First-principles data

compound; theory; remark; thermochemical onset at 0 K [eV]
gas-phase ion-pair formation e⁻ + SnMe3(SiH3) → SnMe3⁺ + SiH3⁻ + e⁻; ωB97M-V//ωB97X-D3(BJ); not checked against measurements; 7.74
gas-phase dissociative electron attachment e⁻ + SnCl4(NMe3) → SnCl3(NMe3)⁻ (as loosely held pieces) + Cl; B2GP-PLYP-D3(BJ)//ωB97X-D3(BJ); not checked against measurements; 0.02
the gas-phase dissociative electron attachment e⁻ + PCl → P⁻ + Cl; r2SCAN-D4//ωB97X-D3(BJ); not checked against measurements; 2.74
gas-phase electron-impact dissociative ionization e + SnH(NH2) → Sn(NH2)⁺ + H + 2e; r2SCAN-D4//ωB97X-D3(BJ); not checked against measurements; 9.34